DFT results

Mg4MoN4 (P-43m); PET-OMat-S (machine-learned potential); G_H 78.32 GPa; Hill Young's modulus E_H 195.5 GPa; elastic stiffness c11 243.5 GPa; elastic stiffness c12 72.39 GPa; elastic stiffness c44 73.83 GPa; ν_VRH 0.248
Ru4IrNi3 (Fmm2); PBEsol; V/N 12 Å^3/atom